Calculated properties

wurtzite GaN in P63mc, Si on Ga's site next to a vacancy of Ga, charge 0, spin 1, about C1 symmetry, nucleus: Ga with 4 N at 1.93 to 1.95 Å, 3.89 Å from the atom with the most spin by HSE06 (remark: the ground state is unsure) → ⁶⁹Ga quadrupole coupling constant 9.97 MHz, EFG asymmetry parameter η 0.79, spin density integrated over the atom's Voronoi cell -0.002 electrons, site-projected net spin of s character (PAW sphere) -0.005 electrons, p-projected spin magnetization within the atom's PAW sphere -0.010 electrons, integrated d spin density inside the atomic PAW sphere 0.010 electrons
gas-phase dissociation Si(OH)(OEt)3⁺ → Si(OH)(OEt)2 + OEt⁺ (rearranged) by ωB97M-V//ωB97X-D3(BJ) (remark: not checked against measurements) → dissociation energy D_0 2.21 eV
dissociation of adsorbed CH₂C(O)CHC(O)O into adsorbed CH₂C(O)CHCO and O on Cu(111) by harmonic transition-state theory on RPBE//rev-vdW-DF2 → log10 of the forward rate constant in s⁻¹ at 200 °C 4.2, log10 of the forward rate constant in s⁻¹ at 300 °C 5.9, log10 of the forward rate constant in s⁻¹ at 400 °C 7.1, log₁₀(k_−1/s⁻¹), reverse step, per site with θ = 1 for each reacting adsorbate, T = 300 °C 9.8
W(110) with adsorbed AlH₃F by RPBE//rev-vdW-DF2 (remark: the same calculation in rev-vdW-DF2 missed its lab check) → formation energy w.r.t. Al(s) + HF(g) + H₂(g) -3.69 eV
a-InGaZnO (In:Ga:Zn = 1:4:1) with one O atom replaced by N, O site whose first coordination shell was Zn, Zn, Ga and In at 1.96, 1.98, 2.02 and 2.17 Å, respectively by HISS (remark: a learned potential made the glass; not checked against measurements, and a related check on crystals missed; a single hole may be bound too weakly; one site in one model; includes a lasting rearrangement of the glass) → effective electron–electron correlation energy U -0.61 eV
RuO₂ on Ru(0001) with 7.9 preadsorbed CO per nm², supercell area of 1.02 nm² by rev-vdW-DF2 → nearest-neighbor distance from adsorbate Ru to surface Ru 2.37 Å, shortest O–Ru bond length between adsorbate and surface 2.00 Å, longest Ru–O bond in the adsorbed species 1.85 Å
the gas-phase dissociative ionization e⁻ + (SiCl3)2O → SiCl3O + SiCl3⁺ + 2 e⁻, parent molecule: hexachlorodisiloxane by B2GP-PLYP-D3(BJ)//ωB97X-D3(BJ) (remark: not checked against measurements) → minimum energy thermochemically required for the reaction at 0 K 13.80 eV
the reactant complex of the gas-phase reaction HfCpCl3 + Si(NH2)3 → HfCpCl2 + SiCl(NH2)3, doublet; second reactant: a molecular model of a K centre, which is a threefold Si with an unpaired electron; surface modeled: silicon nitride by ωB97X-D3(BJ) → length of the Hf–Cl bond that is cleaved in the reaction 2.49 Å, Mayer bond index of the Hf-Cl bond that the reaction cleaves 0.88, Si–Cl distance (bond formed in the reaction) 3.29 Å, Mayer bond order (MBO) of the Si–Cl bond created during the reaction 0.03
otherwise bare Si(001)-2×1 with one C atom in the nearest like top site that isn't bonded to the site, reaction SiH2* → SiH* + H* (decomposition of an adsorbed fragment; the group's H moves to a surface Si atom that is bonded to its site) bridging neighbouring atoms of two dimers in one row (Si and Si), 2.36 nm² supercell by r²SCAN+rVV10 → transition-state interatomic distance of the H–Si bond made in the reaction 1.78 Å, d(Si–H) at the TS (bond cleaved) 1.72 Å, lower bound on the magnitude of the imaginary frequency at the transition state 231 1/cm
wurtzite GaN with Sc on 50% of the cation sites, with the dopants confined to every second basal plane, stress-free, Ga24Sc24N48 cell, uniform polarization reversal through the layered hexagonal structure by LDA (remark: the same calculation in r2SCAN+rVV10 missed its lab check; real films switch at far lower fields) → theoretical intrinsic coercivity from the steepest slope of the polarization-reversal path, forward 11.9 MV/cm, intrinsic coercive field from max. dE/dP along the path, backward switching 11.9 MV/cm
gas-phase reaction CH3CHCHN(CH3)CH3 → CH3N(CH3)CHCHCH2 + H by ωB97M-V//PBE0-D3(BJ) (remark: not checked against measurements) → reaction enthalpy ΔrH at T = 298 K 351.4 kJ mol⁻¹
amorphous HfO₂ with 6.7 OH/nm², reaction O-H* + Hf(MeCp)2Me(OMe) → O-Hf(MeCp)2(OMe)* + CH4 (Hf(MeCp)2Me(OMe) = methoxo(methyl)bis(methylcyclopentadienyl)hafnium) at a full inhibitor layer of acetic acid (bound by AcOH + OH* → C2H3O2* + H2O; 6.7 per nm²), less one molecule per cell,, surface cell area 1.19 nm² by HSE06-D3(BJ)//r²SCAN+rVV10 (remark: not checked against measurements; a lower path may exist; a spectator ligand has slipped on or left its metal; a surface atom is drawn up, over an unknown barrier; an unconfirmed saddle; one patch of a glass that a learned potential made) → transition-state energy relative to the separated reactants 1.10 eV, reaction barrier from the adsorbed state 1.94 eV, shift of the transition-state energy by the inhibitor, inhibited less uninhibited surface, each at its best site 1.76 eV